Experimentally, VNdO4 (I41/amd) has an optical gap of 3.72 eV (zircon, single crystal, 298 K, direct, optical absorption).
Q: What does vdW-DF3-opt2 give for zircon-type VNdO4 (remark: 4f levels left out)?
A: The calculated direct band gap is 2.91 eV.

Task: estimate the HSE06 hybrid DFT result for antifluorite K2Se.
Answer: calculated direct band gap 3.09 eV

Q: What does B3LYP give for paraelectric CsH2PO4?
A: The calculated direct band gap is 7.10 eV.

When Li(H2SeO3)(HSeO3) (Pc) is measured, the optical gap is 4.9 eV (single crystal, 298 K, approximate value, optical absorption edge).
Q: What does PBE0 give for Li(H2SeO3)(HSeO3) [Pc] (on the r2SCAN structure)?
A: The calculated direct band gap is 6.72 eV.